formula  space group  case  theory  remark  result
cobalt aluminide (CoAl)  Pm-3m  freestanding 0.42-nm-thick (100)-oriented thin film, 3-layer slab, Al-terminated on both sides  r2SCAN on rescaled PBEsol geometries  this method missed its lab check on elements' work functions  work function 3.69 eV
layered hexagonal (held flat) Al0.83Sc0.17N with Y on 4.17% of the cation sites  -  stress-free, one quasi-random Al38Sc8Y2N48 cell  LDA  the same calculation in HSE06 missed its lab check  calculated band gap (counting any defect levels) 2.00 eV
orthorhombic tantalum(V) nitride  -  B on the N site (BN), at the 4c position, 4 × Ta at ⟨d⟩ = 2.14 Å  r2SCAN with HSE06 band edges  a charge may not be stable  transition level above valence band (0/-2) 2.10 eV; transition level below conduction band (0/-2) 0.17 eV
HfCl + Cl⁻ channel of DEA to gaseous HfCl2  -  -  PBE0-D3(BJ)//ωB97X-D3(BJ)  not checked against measurements  thermochemical threshold energy at 0 K 1.73 eV
gaseous Zr(NH2)2  -  name: diamidozirconium  B2GP-PLYP-D3(BJ)//ωB97X-D3(BJ)  a ground state's spin is unsure  electronic energy of the triplet relative to the singlet 0.00 eV
gas-phase reaction Mg(NiPr2)2 → MgH(NiPr2) + iPrN=CMe2  -  -  ωB97M(2)//PBE0-D3(BJ)  not checked against measurements  reaction enthalpy at 298 K 129.9 kJ/mol
reaction C2H2* → 2 CH* on Mo/Si-terminated tetragonal MoSi2(110)  -  -  r2SCAN+rVV10//rev-vdW-DF2  not checked against measurements  reaction energy (each species adsorbed separately) -1.08 eV
[Hg(C3H3O4)(OH)(H2O)2] dissolved in water  -  seesaw, singlet, ligand bound by 1 carboxyl O, protonated at carboxyl O; ligand, in any protonation state: malonate  ωB97M-V/SMD//B3LYP-D4 with 12 explicit outer waters  -  total intrinsic atomic orbital charge on the outer waters 0.05 e
polar orthorhombic (Pca21) Hf0.5Zr0.5O2 with Sc on 6.25% of the cation sites and compensating vacancies on 1.56% of the O sites  -  (111) film at +3% biaxial strain, one quasi-random Hf15Zr15Sc2O63 cell, uniform polarization reversal with oxygen crossing the cation planes, through Pbcm  LDA  the same calculation in r2SCAN+rVV10 missed its lab check; real films switch at far lower fields  intrinsic coercive field from the path's steepest slope (forward) 18.6 MV/cm; intrinsic coercive field from the path's steepest slope (backward) 19.5 MV/cm
sulfur on the Ru sublattice at the Σ3 (112)[1-10] symmetric tilt grain boundary in RuAl with the CsCl structure  -  solute coverage of 1.15 nm⁻²  r²SCAN  not checked against measurements  segregation energy from the same sort of site in bulk RuAl (negative if bound) (most stable site) -0.97 eV
Si–N bond cleavage by aqueous H2PO4⁻ in the silicon nitride cluster model Si(NH2)3-N(SiH3)2  -  3 extra explicit H2O, [etchant] = 1 M, associative pathway  ωB97M-V/C-PCM//B3LYP-D4  this method missed its lab check  Gibbs energy of the product complex relative to the separated reactants (25 °C) -50.4 kJ/mol
gaseous BH(OtBu)  -  name: (tert-butoxo)hydridoboron  binary-encounter-Bethe (BEB) theory on Hartree-Fock orbitals with an ωB97M-V threshold  not checked against measurements  total electron-impact ionization cross section at 8 eV 0.0969 Å²; total electron-impact ionization cross section at 10 eV 0.394 Å²; total electron-impact ionization cross section at 12 eV 0.650 Å²; total electron-impact ionization cross section at 15 eV 1.41 Å²; total electron-impact ionization cross section at 20 eV 4.21 Å²; total electron-impact ionization cross section at 30 eV 8.75 Å²